DFT (r2SCAN) gives AlNi6Fe [P4/mmm] a Fe–Ni nearest-neighbor distance of 2.47 angstrom, a shortest Ni–Ni bond length of 2.47 angstrom and a Ni–Al nearest-neighbor distance of 2.49 angstrom.